{"formula": "orthorhombic WCoTeO6", "sg": "P2_12_12", "xc": "r2SCAN+U+rVV10", "nearest neighbours (W–O) [Å]": 1.73, "nearest neighbours (Te–O) [Å]": 1.92, "nearest neighbours (Co–O) [Å]": 2.07}
{"formula": "tetragonal intermetallic Mn2CoNi", "sg": "P4/mmm", "xc": "r²SCAN", "nearest neighbours (Mn–Co) [Å]": 2.47, "nearest neighbours (Mn–Ni) [Å]": 2.52}
{"formula": "monoclinic manganese palladium antimonide Mn2Pd6Sb", "sg": "C2/m", "xc": "r²SCAN", "nearest neighbours (Mn–Pd) [Å]": 2.59, "nearest neighbours (Pd–Sb) [Å]": 2.71}
{"formula": "FrCe2CuSe4", "sg": "Cmcm", "xc": "r2SCAN+rVV10", "nearest neighbours (Cu–Se) [Å]": 2.46, "nearest neighbours (Ce–Se) [Å]": 2.90, "nearest neighbours (Fr–Se) [Å]": 3.55}
{"formula": "CsTlTcCl6", "sg": "P-31c", "xc": "r2SCAN+rVV10", "nearest neighbours (Tc–Cl) [Å]": 2.36, "nearest neighbours (Tl–Cl) [Å]": 3.21, "nearest neighbours (Cs–Cl) [Å]": 3.36}
{"formula": "orthorhombic platinum boride Pt2B", "sg": "Fddd", "xc": "r²SCAN", "nearest neighbours (Pt–B) [Å]": 2.17}
{"formula": "trigonal rubidium cadmium uranium bromide RbCdUBr6", "sg": "P-31c", "xc": "r2SCAN+U", "nearest neighbours (Cd–Br) [Å]": 2.80, "nearest neighbours (U–Br) [Å]": 2.93, "nearest neighbours (Rb–Br) [Å]": 3.45}
{"formula": "rhombohedral Sc8Si3Te4Se", "sg": "R-3m", "xc": "r²SCAN", "nearest neighbours (Sc–Si) [Å]": 2.69, "nearest neighbours (Sc–Se) [Å]": 2.78, "nearest neighbours (Sc–Te) [Å]": 2.93}
{"formula": "rhombohedral cesium indium actinium iodide CsIn2AcI6", "sg": "R3", "xc": "r2SCAN+rVV10", "nearest neighbours (Ac–I) [Å]": 3.25, "nearest neighbours (In–I) [Å]": 3.38, "nearest neighbours (Cs–I) [Å]": 3.75}
{"formula": "monoclinic iron silicide Fe13Si2", "sg": "C2/m", "xc": "r²SCAN", "nearest neighbours (Fe–Fe) [Å]": 2.41, "nearest neighbours (Fe–Si) [Å]": 2.46}
{"formula": "triclinic bismuth cobalt palladium oxide Bi2CoPd3O8", "sg": "P-1", "xc": "r2SCAN+U", "nearest neighbours (Co–O) [Å]": 1.89, "nearest neighbours (Pd–O) [Å]": 1.97, "nearest neighbours (Bi–O) [Å]": 2.26}
{"formula": "orthorhombic intermetallic Ba2Mg5Ag5", "sg": "Pmmm", "xc": "r²SCAN", "nearest neighbours (Ag–Ag) [Å]": 2.87, "nearest neighbours (Mg–Ag) [Å]": 2.88, "nearest neighbours (Ba–Ag) [Å]": 3.49}
{"formula": "triclinic C22H10Cl4N2", "sg": "P-1", "xc": "r2SCAN+rVV10", "nearest neighbours (C–H) [Å]": 1.08, "nearest neighbours (C–N) [Å]": 1.16, "nearest neighbours (C–C) [Å]": 1.37, "nearest neighbours (C–Cl) [Å]": 1.70}
{"formula": "LaAu3", "sg": "P63/mmc", "xc": "r²SCAN", "nearest neighbours (Au–Au) [Å]": 2.92, "nearest neighbours (La–Au) [Å]": 3.16}
{"formula": "Ruddlesden–Popper Al2Pr2SrO7", "xc": "r²SCAN", "nearest neighbours (Al–O) [Å]": 1.85, "nearest neighbours (Pr–O) [Å]": 2.42, "nearest neighbours (Sr–O) [Å]": 2.64}
{"formula": "orthorhombic intermetallic YScPd", "sg": "Pnma", "xc": "r²SCAN", "nearest neighbours (Sc–Pd) [Å]": 2.66, "nearest neighbours (Y–Pd) [Å]": 2.82}